DFT results

LDA predicts that O substituting for F (3-fold site) in Na2CrF4 [P21/c] (1 in 16) has a net magnetic moment of the simulation cell (spin only) of 15 μ_B and a maximum local spin moment of 3.966 μ_B. r2SCAN predicts that Se substituting for Br (4-fold site) in CsLi2Br3 [P-4m2] (1 in 24) has a net magnetic moment of the simulation cell (spin only) of 1 μ_B and a maximum local spin moment of 0.587 μ_B. PBEsol predicts that a vanadium atom occupying a Nb lattice site in monoclinic gadolinium niobate (site fraction 1/4) has a net magnetic moment of the simulation cell (spin only) of 28 μ_B and a maximum local spin moment of 6.877 μ_B. r2SCAN+D3(BJ)-ATM predicts that a Ti atom occupying a Bi lattice site (TiBi) in mullite-type Bi₂Al₄O₉ (site fraction 1/4) has a net magnetic moment of the simulation cell (spin only) of 1 μ_B and a maximum local spin moment of 0.636 μ_B. r2SCAN predicts that Ba substituting for Rb in Rb2SeF4Br2 [I4/mmm] (1 in 8) (remark: doubtful) has a net magnetic moment of the simulation cell (spin only) of 0.333 μ_B and a maximum local spin moment of 0.026 μ_B. r2SCAN gives an As atom occupying a Se lattice site (AsSe) (site 2 of 3) in Cs₂P₂MnSe₆ [P2₁/c] (4.17% As substitution) a net magnetic moment of the simulation cell (spin only) of 19 μ_B and a maximum local spin moment of 4.545 μ_B. PBEsol predicts that a neutral Ni vacancy (site 1 of 2) in Fr2Ni3S4 [Fmmm] (36-atom cell) has a net magnetic moment of the simulation cell (spin only) of 1.989 μ_B and a maximum local spin moment of 0.199 μ_B. r2SCAN predicts that a neutral Cu vacancy defect (VCu) in CrPt₆Cu [Fm-3m] (supercell of 32 atoms) (remark: doubtful) has a net magnetic moment of the simulation cell (spin only) of 13.14 μ_B. PBEsol+U gives a Hf atom occupying a Gd lattice site (HfGd) in M-type gadolinium tantalate [C2/c] (site fraction 1/4) (remark: doubtful) a net magnetic moment of the simulation cell (spin only) of 21.77 μ_B and a maximum local spin moment of 6.854 μ_B. LDA predicts that a vanadium atom occupying a Ru lattice site in B20 ruthenium monosilicide (site fraction 1/16) (remark: doubtful) has a net magnetic moment of the simulation cell (spin only) of 0.485 μ_B and a maximum local spin moment of 0.265 μ_B. PBEsol predicts that a Bi atom occupying a S lattice site (BiS) in stannite Ag₂CdSnS₄ (site fraction 1/16) (remark: doubtful) has a net magnetic moment of the simulation cell (spin only) of 0.407 μ_B and a maximum local spin moment of 0.097 μ_B. PBEsol gives P substituting for O (site 3 of 8) in BiTaO4 [P-1] (1 in 16) a net magnetic moment of the simulation cell (spin only) of 1 μ_B and a maximum local spin moment of 0.483 μ_B. r2SCAN gives Hg substituting for In in BaInCrF6 [P3m1] (1 in 6) (remark: doubtful: the cells may be in different spin or electronic states, so their differences needn't come from the stated change) a net magnetic moment of the simulation cell (spin only) of 17 μ_B. TASK predicts that a Mo atom occupying an In lattice site (MoIn) (site 2 of 2) in epsilon-indium monoselenide (site fraction 1/16) (remark: doubtful: a missing or small moment may come from starting with too little spin, or none) has a net magnetic moment of the simulation cell (spin only) of 1 μ_B and a maximum local spin moment of 1.026 μ_B. r2SCAN predicts that a neutral K vacancy defect (VK) in K₂NaCoN₆O₁₂ [Fm-3] (supercell of 44 atoms) has a net magnetic moment of the simulation cell (spin only) of 1 μ_B and a maximum local spin moment of 0.053 μ_B. r2SCANh gives Sc substituting for Bi in MgBi2O6 [P42/mnm] (1 in 8) a net magnetic moment of the simulation cell (spin only) of 2 μ_B and a maximum local spin moment of 0.524 μ_B. OFR2 gives the neutral F self-interstitial (Fᵢ) in InMnGaF₆ [P312] (supercell of 27 atoms) a net magnetic moment of the simulation cell (spin only) of 14 μ_B and a maximum local spin moment of 4.381 μ_B. r2SCAN predicts that As substituting for Se (site 5 of 6) in MgCdSe2 [P3m1] (1 in 24) (remark: doubtful: the moment doesn't fit the electron count, so bands are partly filled on this k-mesh) has a net magnetic moment of the simulation cell (spin only) of 0.850 μ_B and a maximum local spin moment of 0.381 μ_B. HISS predicts that a neutral Mg vacancy defect (VMg) in ordered Mg₀.₂₅Zn₀.₇₅Se [P-43m] (supercell of 32 atoms) (remark: doubtful) has a net magnetic moment of the simulation cell (spin only) of 0.250 μ_B and a maximum local spin moment of 0.041 μ_B. DD-r2SCANH gives a Hf atom occupying a Mg lattice site (HfMg) in zinc-blende magnesium selenide [F-43m] (site fraction 1/27) a net magnetic moment of the simulation cell (spin only) of 2 μ_B and a maximum local spin moment of 1.193 μ_B. r2SCAN predicts that a vanadium atom occupying a Fe lattice site in CaFeGaO₄ [Cmcm] (site fraction 1/6) (remark: doubtful: the moment doesn't fit the electron count, so bands are partly filled on this k-mesh) has a net magnetic moment of the simulation cell (spin only) of 3.544 μ_B and a maximum local spin moment of 3.799 μ_B. PBEsol+D3 predicts that a neutral Cl vacancy defect (VCl) in Rb₂LiLuCl₆ [Fm-3m] (supercell of 40 atoms) has a net magnetic moment of the simulation cell (spin only) of 1 μ_B and a maximum local spin moment of 0.468 μ_B. AM05 predicts that an O atom occupying a F lattice site (OF) in NaSrGaF₆ [P312] (16.7% O substitution) has a net magnetic moment of the simulation cell (spin only) of 1 μ_B and a maximum local spin moment of 0.774 μ_B. LDA gives a vanadium atom occupying a S lattice site in gallium(II) sulfide [R-3m] (12.5% V substitution) a net magnetic moment of the simulation cell (spin only) of 0.968 μ_B and a maximum local spin moment of 0.848 μ_B.